Computed values

We ran HSE06 on V2PBr (Amm2) and found that its total magnetic moment per atom is 0.0 μ_B/atom.

We ran LDA on ScMnSe3 (C2/m) and found that its total magnetic moment per atom is 0.0 μ_B/atom.

We ran PBE on W2TiVO8 (Immm) (+1.2% biaxial strain parallel to (001)) (remark: not the ground state; doubtful) and found that its total magnetic moment per atom is 0.2 μ_B/atom.

We ran PBE on FeIrNi2 (Pmm2) and found that its total magnetic moment per atom is 1.0 μ_B/atom.